Calculated properties

a-InGaZnO (In:Ga:Zn = 1:4:1), In atom (bonded to 5 O; to 6 O without the defect; 2.33 Å from the defect) at an O vacancy (charge 0; the missing O was bonded to 1 In, 2 Ga and 1 Zn; nearest metals Ga at 1.5 Å, Zn at 1.7 Å, Ga at 2.3 Å, In at 2.3 Å and Ga at 3.5 Å); LAK on r2SCAN geometries (remark: such values missed their lab check, which had only other elements; a learned potential made the glass); QCC C_Q for In-115: 126 MHz
*Mo(NH3)(PF3)3 → *Mo(PF3)3 + *NH3 on β-Mo2N(001) (Mo/N-terminated); RPBE//rev-vdW-DF2; E_TS − E_IS, with the adsorbed reactant as initial state: 0.03 eV